SevenNet-0 (machine-learned potential) gives Sr2Ge (space group Fm-3m) (uniaxial [111] strain of -1%) an energy relative to the unstrained cell of 0.158 meV/atom and a uniaxial stress, positive in tension of -0.136 GPa.